Simulation summary

Task: estimate the evGW0@r²SCAN result for ordered Cd0.2Zn0.8S0.2Se0.8 (#119).
Answer: calculated band gap 2.44 eV